First-principles data

Compound; Symmetry; Theory; Result
titanium diantimonide; Pnma, #62; r2SCAN; "imaginary part of the dielectric constant due to interband transitions at 3 eV 30; imaginary part of the dielectric constant due to interband transitions at 5 eV 11"
intermetallic HfNb; P4/nmm, #129; r2SCAN; "imaginary part of the dielectric constant due to interband transitions at 0.5 eV 70; imaginary part of the dielectric constant due to interband transitions at 0.75 eV 55; imaginary part of the dielectric constant due to interband transitions at 1 eV 37; imaginary part of the dielectric constant due to interband transitions at 1.25 eV 26; imaginary part of the dielectric constant due to interband transitions at 1.5 eV 26; imaginary part of the dielectric constant due to interband transitions at 2 eV 16"
LuFe2Si2 (lutetium iron silicide); I4/mmm, #139; r2SCAN; "imaginary part of the dielectric constant due to interband transitions at 0.5 eV 41; imaginary part of the dielectric constant due to interband transitions at 0.75 eV 32; imaginary part of the dielectric constant due to interband transitions at 1 eV 27; imaginary part of the dielectric constant due to interband transitions at 1.25 eV 23; imaginary part of the dielectric constant due to interband transitions at 1.5 eV 20; imaginary part of the dielectric constant due to interband transitions at 2 eV 15"
intermetallic TaRu2Au; P4/mmm, #123; r2SCAN; "imaginary part of the dielectric constant due to interband transitions at 3 eV 31; imaginary part of the dielectric constant due to interband transitions at 5 eV 11"
intermetallic AgIn3; P4/mmm, #123; r2SCAN; "imaginary part of the dielectric constant due to interband transitions at 0.5 eV 75; imaginary part of the dielectric constant due to interband transitions at 0.75 eV 101; imaginary part of the dielectric constant due to interband transitions at 1 eV 75; imaginary part of the dielectric constant due to interband transitions at 1.25 eV 43; imaginary part of the dielectric constant due to interband transitions at 1.5 eV 33; imaginary part of the dielectric constant due to interband transitions at 2 eV 15"
TmAu; Cmcm; r2SCAN; "imaginary part of the dielectric constant due to interband transitions at 3 eV 4.0; imaginary part of the dielectric constant due to interband transitions at 5 eV 6.1"
intermetallic Y3Mg2Pd4; C2/m, #12; r2SCAN; "imaginary part of the dielectric constant due to interband transitions at 0.5 eV 93; imaginary part of the dielectric constant due to interband transitions at 0.75 eV 53; imaginary part of the dielectric constant due to interband transitions at 1 eV 35; imaginary part of the dielectric constant due to interband transitions at 1.25 eV 25; imaginary part of the dielectric constant due to interband transitions at 1.5 eV 17; imaginary part of the dielectric constant due to interband transitions at 2 eV 11"
ordered Ta0.6Nb0.4; I4/mmm, #139; r2SCAN; "imaginary part of the dielectric constant due to interband transitions at 0.5 eV 12; imaginary part of the dielectric constant due to interband transitions at 0.75 eV 6.0; imaginary part of the dielectric constant due to interband transitions at 1 eV 6.5; imaginary part of the dielectric constant due to interband transitions at 1.25 eV 8.3; imaginary part of the dielectric constant due to interband transitions at 1.5 eV 8.5; imaginary part of the dielectric constant due to interband transitions at 2 eV 8.6"
intermetallic SrGa2Al2; I4/mmm, #139; r2SCAN; "imaginary part of the dielectric constant due to interband transitions at 3 eV 21; imaginary part of the dielectric constant due to interband transitions at 5 eV 5.0"
intermetallic La6MgZn5; Immm, #71; r2SCAN; "imaginary part of the dielectric constant due to interband transitions at 3 eV 8.3; imaginary part of the dielectric constant due to interband transitions at 5 eV 6.0"
NdAuSb; P63/mmc; r2SCAN; "imaginary part of the dielectric constant due to interband transitions at 0.5 eV 15; imaginary part of the dielectric constant due to interband transitions at 0.75 eV 15; imaginary part of the dielectric constant due to interband transitions at 1 eV 32; imaginary part of the dielectric constant due to interband transitions at 1.25 eV 25; imaginary part of the dielectric constant due to interband transitions at 1.5 eV 24; imaginary part of the dielectric constant due to interband transitions at 2 eV 22"
HfZrInC; P-3m1; r2SCAN; "imaginary part of the dielectric constant due to interband transitions at 0.5 eV 20; imaginary part of the dielectric constant due to interband transitions at 0.75 eV 21; imaginary part of the dielectric constant due to interband transitions at 1 eV 25; imaginary part of the dielectric constant due to interband transitions at 1.25 eV 19; imaginary part of the dielectric constant due to interband transitions at 1.5 eV 18; imaginary part of the dielectric constant due to interband transitions at 2 eV 17"
Nd3Te4; I-43d; r2SCAN+rVV10; "imaginary part of the dielectric constant due to interband transitions at 3 eV 11; imaginary part of the dielectric constant due to interband transitions at 5 eV 9.2"
ordered LaPdAs0.5P0.5; P-6m2, #187; r2SCAN; "imaginary part of the dielectric constant due to interband transitions at 3 eV 11; imaginary part of the dielectric constant due to interband transitions at 5 eV 8.3"
intermetallic Sr3Pt8Bi; R3m, #160; r2SCAN; "imaginary part of the dielectric constant due to interband transitions at 3 eV 14; imaginary part of the dielectric constant due to interband transitions at 5 eV 6.6"
Sc4SbN2S; P-6m2, #187; r2SCAN; "imaginary part of the dielectric constant due to interband transitions at 0.5 eV 19; imaginary part of the dielectric constant due to interband transitions at 0.75 eV 39; imaginary part of the dielectric constant due to interband transitions at 1 eV 47; imaginary part of the dielectric constant due to interband transitions at 1.25 eV 22; imaginary part of the dielectric constant due to interband transitions at 1.5 eV 13; imaginary part of the dielectric constant due to interband transitions at 2 eV 7.8"
intermetallic Li2PtGa; F-43m, #216; r2SCAN; "imaginary part of the dielectric constant due to interband transitions at 0.5 eV 12; imaginary part of the dielectric constant due to interband transitions at 0.75 eV 19; imaginary part of the dielectric constant due to interband transitions at 1 eV 36; imaginary part of the dielectric constant due to interband transitions at 1.25 eV 28; imaginary part of the dielectric constant due to interband transitions at 1.5 eV 16; imaginary part of the dielectric constant due to interband transitions at 2 eV 5.0"
intermetallic SrPdCuAl; R3m, #160; r2SCAN; "imaginary part of the dielectric constant due to interband transitions at 0.5 eV 31; imaginary part of the dielectric constant due to interband transitions at 0.75 eV 15; imaginary part of the dielectric constant due to interband transitions at 1 eV 10; imaginary part of the dielectric constant due to interband transitions at 1.25 eV 14; imaginary part of the dielectric constant due to interband transitions at 1.5 eV 7.1; imaginary part of the dielectric constant due to interband transitions at 2 eV 4.4"
intermetallic SrNiRh2Ga4; R-3m, #166; r2SCAN; "imaginary part of the dielectric constant due to interband transitions at 3 eV 7.7; imaginary part of the dielectric constant due to interband transitions at 5 eV 6.1"
intermetallic Ca3Pt2; R-3, #148; r2SCAN; "imaginary part of the dielectric constant due to interband transitions at 3 eV 8.2; imaginary part of the dielectric constant due to interband transitions at 5 eV 5.1"
Y6Zn5Ga; Cmmm; r2SCAN; "imaginary part of the dielectric constant due to interband transitions at 0.5 eV 14; imaginary part of the dielectric constant due to interband transitions at 0.75 eV 7.1; imaginary part of the dielectric constant due to interband transitions at 1 eV 9.6; imaginary part of the dielectric constant due to interband transitions at 1.25 eV 20; imaginary part of the dielectric constant due to interband transitions at 1.5 eV 23; imaginary part of the dielectric constant due to interband transitions at 2 eV 19"
intermetallic CuAu2Zn3; Cmmm, #65; r2SCAN; "imaginary part of the dielectric constant due to interband transitions at 3 eV 8.7; imaginary part of the dielectric constant due to interband transitions at 5 eV 4.5"
intermetallic BaAgAu; P-6m2, #187; r2SCAN; "imaginary part of the dielectric constant due to interband transitions at 3 eV 3.1; imaginary part of the dielectric constant due to interband transitions at 5 eV 4.2"
Pd8Au2P (palladium gold phosphide); Immm, #71; r2SCAN; "imaginary part of the dielectric constant due to interband transitions at 0.5 eV 90; imaginary part of the dielectric constant due to interband transitions at 0.75 eV 56; imaginary part of the dielectric constant due to interband transitions at 1 eV 41; imaginary part of the dielectric constant due to interband transitions at 1.25 eV 34; imaginary part of the dielectric constant due to interband transitions at 1.5 eV 29; imaginary part of the dielectric constant due to interband transitions at 2 eV 18"